NbO2F (space group P3m1) by DFT-r2SCAN → net magnetic moment 0.0 μB/atom